{"compound": "orthorhombic Ba2Pt5Ga4", "space_group": "Fmmm, #69", "system": "Zn incorporated on the Ga sublattice, site fraction 1/12", "method": "HSE06 hybrid DFT", "electronic density of states near the Fermi level (within about 0.4 eV) [states/eV per atom]": 0.301}
{"compound": "tetragonal Mg3Sc4Ru", "space_group": "P4/mmm, #123", "method": "DFT (PBEsol)", "cell volume per atom [Å3/atom]": 21.2}
{"compound": "Ga4SeS3", "space_group": "C2/m", "system": "sheet, 1 layer", "method": "HSE06+D3", "calculated direct band gap [eV]": 3.365}
{"compound": "tetragonal Co4ZnGa3", "space_group": "P4/mmm, #123", "method": "PET-OMat-S (machine-learned potential)", "softest optical mode frequency at q = 0 (negative if unstable) [cm-1]": 96.37}
{"compound": "tetragonal LaZn2GaGe", "space_group": "P4/nmm, #129", "system": "neutral vacant Ga site, vs. pure elements, 40 atoms/cell", "method": "r²SCAN+D3(BJ)-ATM+SOC", "defect formation energy [eV]": 1.39}
{"compound": "orthorhombic HfTi2SiO8", "space_group": "Cmm2, #35", "system": "neutral vacant O site (next to 1 Hf and 2 Ti), 48-atom supercell", "method": "r2SCAN meta-GGA", "remark": "doubtful: the cell isn't fully relaxed", "total magnetization of the cell [Bohr magnetons]": 2, "maximum spin magnetic moment on a single atom [Bohr magnetons]": 0.624}
{"compound": "tetragonal Be2SnGeP4", "space_group": "I-4, #82", "method": "SevenNet-l3i5+D3(BJ) (machine-learned potential)", "ΔHf [eV atom⁻¹]": -0.25}
{"compound": "Y2FeGa6", "system": "(111) surface slab, ca. 15 Å thick, in the ordered crystal's own setting, outermost Ga sites occupied by In", "method": "HSE06 hybrid DFT", "electronic density of states near the Fermi level (within about 0.2 eV) [states/eV per atom]": 0.222, "spin polarization near EF [%]": -7.28, "maximum spin magnetic moment on a single atom [Bohr magnetons]": 2.851}
{"compound": "tetragonal MoCo2Cu", "space_group": "I4/mmm, #139", "method": "r2SCAN meta-GGA", "cell volume per atom [Å3/atom]": 11.6}
{"compound": "(1 1 0) cubic TiRuRhZn surface", "space_group": "F-43m, #216", "system": "film 6.4 angstroms in thickness", "method": "HSE06 hybrid DFT", "remark": "doubtful: it includes the strain energy of another functional's geometry", "surface energy γ [J/m²]": 2.23}
{"compound": "(10-10) hexagonal KSrSb surface", "space_group": "P6_3/mmc, #194", "system": "film 10.0 angstroms in thickness", "method": "r2SCAN meta-GGA", "average nearest-neighbor distance [Å]": 3.269, "z_max − z_min of the slab's atomic positions [Å]": 8.435, "shortest nearest-neighbor distance [Å]": 3.238}
{"compound": "(1 0 1) tetragonal CrIr surface", "space_group": "P4/mmm, #123", "system": "film 4.3 angstroms in thickness", "method": "vdW-DF", "calculated band-gap energy [eV]": 0.00}
{"compound": "cubic Bi2Pd", "space_group": "Pa-3, #205", "system": "neutral Bi-on-Pd antisite defect, 24-atom supercell", "method": "HSE12", "electronic density of states near the Fermi level (within about 0.4 eV) [states/eV per atom]": 0.407}
{"compound": "(0 1 0) monoclinic Co3PdNi6 surface", "space_group": "P2_1/m, #11", "system": "film 3.5 angstroms in thickness", "method": "DFT (PBEsol)", "net magnetic moment μ [μ_B/atom]": 1.04}
{"compound": "(10-10) heazlewoodite-type Ni3Se2 surface", "system": "film 8.6 angstroms in thickness", "method": "MS1", "electron work function [eV]": 4.84}
{"compound": "cubic ordered Nb3In0.5Ga0.5", "space_group": "Pm-3, #200", "method": "HSE06 hybrid DFT", "electronic density of states near the Fermi level (within about 0.4 eV) [states/eV per atom]": 0.924}
{"compound": "monoclinic WPt4Cu3", "space_group": "C2/m, #12", "system": "neutral Cu-on-Pt antisite defect, 32-atom supercell", "method": "r²SCAN+SOC", "electronic density of states near the Fermi level (within about 0.4 eV) [states/eV per atom]": 0.492}
{"compound": "trigonal AlPSiS", "space_group": "P3m1, #156", "system": "isolated sheet, 2L", "method": "r²SCAN+D3(BJ)-ATM", "remark": "doubtful", "ionization potential [eV]": 6.43}
{"compound": "(10-10) rhombohedral LiInSe2 surface", "space_group": "R-3m, #166", "system": "film 6.7 angstroms in thickness", "method": "HSEsol", "CBM depth below vacuum [eV]": 4.35}
{"compound": "triclinic Sc5GeTe5", "space_group": "P-1, #2", "system": "I incorporated on the Te sublattice (site 3 of 3), site fraction 1/15", "method": "PET-OMAD-S (machine-learned potential)", "substitution energy [eV]": 0.26}
{"compound": "tetragonal PtAuCuIn", "space_group": "I-4m2, #119", "method": "PET-OMat-S (machine-learned potential)", "softest optical mode frequency at q = 0 (negative if unstable) [cm-1]": 59.45}
{"compound": "monoclinic ZrTiNi4Si12", "space_group": "C2/m, #12", "method": "DFT (PBEsol)", "reflectance at 589 nm [%]": 53.03, "optical constant n at 589 nm": 3.780, "imaginary refractive index (589 nm)": 3.057, "optical constant n at 193 nm": 1.484, "imaginary refractive index (193 nm)": 2.818}
{"compound": "tetragonal La3CoBi", "space_group": "I4/mcm, #140", "method": "MACE-MPA-0 (machine-learned potential)", "remark": "doubtful", "Hill shear modulus [GPa]": 17.06, "isotropic Young's modulus in the Voigt–Reuss–Hill (VRH) scheme [GPa]": 45.28, "second-order elastic constant C11 [GPa]": 55.96, "second-order elastic constant C12 [GPa]": 37.50, "second-order elastic constant C13 [GPa]": 37.51, "second-order elastic constant C33 [GPa]": 55.98}
{"compound": "tetragonal MgZr2ScRu2", "space_group": "I4mm, #107", "method": "r²SCAN+rVV10", "electronic density of states near the Fermi level (within about 0.4 eV) [states/eV per atom]": 0.568}